DFT results

compound	space group	functional	surface energy per unit area [J m-2]
(102)-oriented ISV surface	#11	r²SCAN+rVV10	0.26